DFT results

[DFT-r2SCAN] Si dangling bond (three C back bonds) near the interface of SiO2 with the polar faces of 4H-SiC, 0.8 Å into the 4H-SiC from interface 1, the Si face, (0001), of 4H-SiC against SiO2, total charge 0, reaction: Si• + HCl → Si-Cl + H (remark: one path at one site in one model; the released atom ends up bonded, not free; not checked against measurements): ETS relative to neutral DB + HCl(g) = 1.96 eV, final-state energy relative to the isolated neutral dangling bond and gas-phase HCl = -0.47 eV, asymptotic reaction energy (separated reactants to separated products) = 1.59 eV
[r2SCAN molecular dynamics] trisilicon tetranitride, Si knock-on, β-Si3N4 structure, PKA coordinated by 4 N, 182-atom supercell, 0 K, recoil away from a bonded neighbor ~3° off that bond axis, 68° from the direction to a bonded atom, 87° from the c axis, impact parameter 1.4 Å with the N atom 4.8 Å ahead, single trajectory at a PKA energy of 39.1 eV: distance between the recoiling atom and its original site 3.43 fs into the recoil = 0.56 Å, distance between the recoiling atom and its original site 4.82 fs into the recoil = 0.77 Å, distance between the recoiling atom and its original site 7.68 fs into the recoil = 1.21 Å, distance between the recoiling atom and its original site 11.39 fs into the recoil = 1.75 Å, distance between the recoiling atom and its original site 16.1 fs into the recoil = 2.40 Å, distance between the recoiling atom and its original site 24.9 fs into the recoil = 3.46 Å
[rev-vdW-DF2] bare (0001)-oriented α-Al2O3 substrate, ordered monolayer of the thiol C11H22S (R-SH → RS* + H*, R = undec-10-enyl, H* on a surface anion), 1-molecule cell, 2.56 molecules/nm² (remark: this kind of calculation missed its lab check): monolayer thickness (top atom of the uncoated surface to top atom of the molecules, excluding H) = 8.6 Å
[HISS] 4H-carborundum in P63mc, hexagonal, C vacancy, quasi-cubic C site, spin moment 1 μB in charge state -1 and 0 μB in charge state -2 (remark: one charge is never the lowest (negative U); this level is far from its measurements; such barriers missed their lab check, and real ones can be far lower): classical electron-capture energy barrier from the crossing of the configuration-coordinate curves, initial charge -1 = 0.03 eV, Marcus electron-capture barrier, q = -1 = 0.01 eV, Marcus hole-capture barrier, q = -2 = 1.71 eV